Computed values

We ran PBEsol on NaLaTi₂O₆ (P4/mmm) ([110], [001] shear strain component = +1.12%) and found that its E(ε) − E(0) is 0.378 meV atom⁻¹ and its tangential stress is 0.936 GPa. When CaB₂PtO₆ (R-3) (biaxially strained by +1% in the (10-10) plane) is calculated with PBE, the E(ε) − E(0) is 1.134 meV atom⁻¹ and the mean in-plane stress (negative in compression) is 1.959 GPa. We ran WC on RuWO₅ (Amm2) (biaxially strained by -1.5% in the (100) plane) (remark: doubtful: it includes the strain energy of another functional's geometry) and found that its E(ε) − E(0) is 15.76 meV atom⁻¹. We ran LDA on InGa₃N₄ (Cm) (biaxially strained by -1.5% in the (100) plane) and found that its E(ε) − E(0) is 7.076 meV atom⁻¹ and its mean in-plane stress (negative in compression) is -6.024 GPa. We ran MACE-MPA-0 (machine-learned potential) on HfNb₃O₈ (Immm) (biaxially strained by +2.4% in the (010) plane) and found that its E(ε) − E(0) is 18.52 meV atom⁻¹ and its mean in-plane stress (negative in compression) is 9.665 GPa. When Ta₄NiAl₁₁ (C222) (biaxially strained by +1% in the (001) plane) is calculated with SevenNet-0 (machine-learned potential), the E(ε) − E(0) is 2.135 meV atom⁻¹ and the mean in-plane stress (negative in compression) is 2.152 GPa. When Bi3SbS3Te3 (R3m) (+2% uniaxial strain along [1-100]) is calculated with SevenNet-0+D3(BJ) (machine-learned potential), the E(ε) − E(0) is 0.364 meV atom⁻¹ and the axial stress under uniaxial loading (tensile positive) is 0.381 GPa. We ran PET-MAD-S 1.6 (machine-learned potential) on SnSe2O6 (Pa-3) (-0.75% uniaxial strain along [001]) and found that its E(ε) − E(0) is 0.063 meV atom⁻¹ and its axial stress under uniaxial loading (tensile positive) is -0.196 GPa.